Computed values

With HSE06 hybrid DFT, we obtain for a pair made of a Nb substitutional on Zr and a Cl substitutional on O in monoclinic ZrO<sub>2</sub> (P2<sub>1</sub>/c, monoclinic) (charge -1, spin 1/2, on the O site with 3 Zr at a mean 2.09 Å, about C1 symmetry, nucleus: Zr with 7 O at 2.06 to 2.30 Å, 3.4 Å from the atom with the most spin) an atomic spin population (Voronoi partitioning) of 0.001 electrons, a s contribution to the site's PAW-sphere spin magnetisation of 0.001 electrons and a d-projected spin magnetization within the atom's PAW sphere of 0.001 electrons.
Calculations on a Mn substitutional on Sn in tetragonal rutile SnO<sub>2</sub> (charge -1, spin 2, about C2h symmetry, nucleus: Sn with 6 O at 2.06 to 2.10 Å, 3.66 Å from the atom with the most spin, mean of 2 alike) with r2SCAN on HSE06 geometries yield an atomic spin population (Voronoi partitioning) of 0.002 electrons.
With DD-PBE0 on HSE06 geometries, we obtain for a vanadium substitutional on Si in 4H-SiC (P6<sub>3</sub>mc, hexagonal) (4H polytype, charge -1, spin 1, on the quasi-cubic site of Si, about C3v symmetry, nucleus: Si with 4 C at 1.84 to 1.90 Å, 3.09 Å from the atom with the most spin, mean of 6 alike) an atomic spin population (Voronoi partitioning) of 0.010 electrons.
With HSE06 hybrid DFT, we obtain for a pair made of a S substitutional on N and a Hf substitutional on Al in AlN (charge 0, spin 1, about C3v symmetry, nucleus: Hf with 4 N at 2.10 to 2.45 Å and 1 S at 2.40 Å, part of the defect and with the most spin) an atomic spin population (Voronoi partitioning) of 0.907 electrons, a s contribution to the site's PAW-sphere spin magnetisation of 0.004 electrons, a net p-electron spin within the atom's projector augmented-wave sphere of 0.005 electrons and a d-projected spin magnetization within the atom's PAW sphere of 0.738 electrons.
Calculations on a pair made of a Sc substitutional on Hf and an Al substitutional on Hf in monoclinic HfO<sub>2</sub> (charge -1, spin 1/2, about C1 symmetry, nucleus: Hf with 7 O at 2.03 to 2.28 Å, 3.68 Å from the atom with the most spin) with r2SCAN on HSE06 geometries (remark: this charge is never the stable one) yield an atomic spin population (Voronoi partitioning) of 0.001 electrons.
Calculations on a pair made of a F interstitial defect and a Te substitutional in Si (charge 0, spin 1/2, about C3v symmetry, nucleus: Si with 4 Si at 2.35 to 2.36 Å, 5.78 Å from the atom with the most spin, mean of 3 alike) with PBEsol on HSE06 geometries (remark: the cell is far too small for this state; sensitive to the k-mesh) yield an atomic spin population (Voronoi partitioning) of 0.005 electrons.
Calculations on a Sn substitutional on La in hexagonal La<sub>2</sub>O<sub>3</sub> (charge -2, spin 1/2, about C1 symmetry, nucleus: Sn with 3 O at 2.27 to 2.31 Å, part of the defect and with the most spin) with HSE06 hybrid DFT (remark: this charge is never the stable one) yield an atomic spin population (Voronoi partitioning) of 0.411 electrons, a s contribution to the site's PAW-sphere spin magnetisation of -0.009 electrons, a net p-electron spin within the atom's projector augmented-wave sphere of 0.215 electrons, a d-projected spin magnetization within the atom's PAW sphere of 0.008 electrons and a f-electron spin density integrated over the atomic PAW sphere of 0.002 electrons.
With PBEsol on HSE06 geometries, we obtain for a Co substitutional on Ti in tetragonal SrTiO<sub>3</sub> (charge -2, spin 3/2, about Ci symmetry, nucleus: Ti with 6 O at 1.82 to 2.05 Å, 3.85 Å from the atom with the most spin, mean of 2 alike) (remark: some of the distortion may be the host's own) an atomic spin population (Voronoi partitioning) of 0.004 electrons.
With DD-PBE0 on HSE06 geometries, we obtain for a pair made of a P monovacancy and a Mg substitutional on Ga in GaP (charge +1, spin 1/2, about C3v symmetry, nucleus: P with 4 Ga at 2.36 Å, 5.77 Å from the atom with the most spin, mean of 6 alike) (remark: this charge is never the stable one) an atomic spin population (Voronoi partitioning) of 0.004 electrons.
With PBEsol on HSE06 geometries, we obtain for a pair made of an Y monovacancy and a Si substitutional on Y in cubic Y<sub>2</sub>O<sub>3</sub> (Ia-3, cubic) (charge -1, spin 1/2, on the Y site with 6 O at a mean 2.28 Å and the Y site with 6 O at a mean 2.28 Å, about C1 symmetry, nucleus: Y with 6 O at 2.19 to 2.53 Å, 2.19 Å from the atom with the most spin) (remark: this charge is never the stable one) an atomic spin population (Voronoi partitioning) of -0.014 electrons.
With HSE06 hybrid DFT, we obtain for a Rh interstitial defect in α-Al<sub>2</sub>O<sub>3</sub> (R-3c, rhombohedral) (charge 0, spin 1/2, about C1 symmetry, nucleus: Rh with 5 O at 2.03 to 2.41 Å and 1 Al at 2.16 Å, part of the defect and with the most spin) an atomic spin population (Voronoi partitioning) of 0.810 electrons, a s contribution to the site's PAW-sphere spin magnetisation of -0.003 electrons, a net p-electron spin within the atom's projector augmented-wave sphere of 0.004 electrons and a d-projected spin magnetization within the atom's PAW sphere of 0.798 electrons.
Calculations on a pair made of a P substitutional and a Bi substitutional in Ge (at the measured lattice, charge +1, spin 1/2, about Cs symmetry, nucleus: Ge with 4 Ge at 2.44 to 2.45 Å, 10.46 Å from the atom with the most spin, mean of 2 alike) with DD-PBE0 on HSE06 geometries (remark: this charge is never the stable one) yield an atomic spin population (Voronoi partitioning) of 0.011 electrons.